Simulation summary

| Crystal | Symmetry | Case | Functional | Remark | Result |
|---|---|---|---|---|---|
| TiMo3Si2C6 | P3m1 | -0.75% axial strain in the [0001] direction | r2SCAN meta-GGA | - | lowest ω_opt(Γ) (< 0 if imaginary) 50.83 1/cm |
| TcNiPdSe6 | P312 | - | MGGAC | doubtful: a missing or small moment may come from starting with too little spin, or none | N(E) within ~0.2 eV of EF 0.889 states/eV per atom; maximum atom-resolved spin moment 0.092 Bohr magnetons |
| ZrTi3C4 | Pm-3m | - | PET-OMAD-S (machine-learned potential) | - | volume 11 Å³ per atom |
| MgBeGe2As4 | I-4 | - | PET-OMAD-S (machine-learned potential) | - | volume 22 Å³ per atom |
| InGa3P3Sb | R3m | under biaxial strain of -0.5% in the (0001) plane | r2SCAN meta-GGA | doubtful: the gap is so narrow that the bands may be crossed or inverted | computed minimum direct band gap 0.034 eV |
| MgCdHg2Te4 | Cm | - | MGGAC | - | directionally averaged hole effective mass (harmonic mean) 0.241 m0 |
| LiHTe | P2_1/m | - | HSE06 hybrid DFT | doubtful: it includes the strain energy of another functional's geometry | formation energy -0.4 eV/atom |
| Cr2AlB | P63/mmc | +1.6% uniaxial strain along [11-20] | r2SCAN+rVV10 | - | N(E) within ~0.2 eV of EF 0.771 states/eV per atom; energy difference ΔE with respect to the unstrained lattice 2.089 meV/atom; uniaxial stress σ (positive in tension) 3.967 GPa |